Calculated properties

PBEsol run on MgGeO3 [C2/m], (100) surface, 16.0 Å film finished: ionization energy = 6.63 eV
rSCAN run on LiZnN, (110) thin film, about 10 Å thick, with In for the outermost Li finished: calculated smallest direct gap = 1.078 eV
PBE+D3(BJ) run on TaWS4 [P-6m2], neutral sulfur vacancy defect (VS) (next to 3 Ta), 24-atom cell finished: mean outward shift of the defect site's first shell of neighbours = 0.141 Å, largest shift of a host atom = 0.299 Å
r2SCAN run on CdSiCTe [R3m], (11-20)-oriented surface, 7.8 Å film finished: surface energy = 0.45 J/m2
LDA run on beta-PbO, ultrathin sheet, 4 layers finished: electron affinity = 2.95 eV
PBE run on Li2AgIn2 [R3m] finished: density of states within about 0.4 eV of the Fermi level = 0.237 states/eV per atom
PBEsol run on ZnSiO3 [P-1], neutral O vacancy (site 2 of 3), 30-atom cell finished: mean outward shift of the defect site's first shell of neighbours = -0.159 Å, largest shift of a host atom = 0.549 Å
r2SCAN run on Zr2Ta5C7 [C2/m] finished: density of states within about 0.4 eV of the Fermi level = 0.281 states/eV per atom
HSE06@PBE run on HfSSe [P3m1] finished: calculated band gap = 1.35 eV
HSE06 run on SnNbS4 [P3m1], chromium incorporated on the niobium sublattice (CrNb), 1 in 4 finished: net spin moment of the cell = 3 μB, largest spin moment on one atom = 3.045 μB
PBE run on ordered Ge0.375Si0.625 [Pm] finished: formation energy = 0.02 eV/atom
HSE06@PBE run on YNbO4 [Imm2], (010) surface, 6.6 Å film finished: ionization energy = 7.90 eV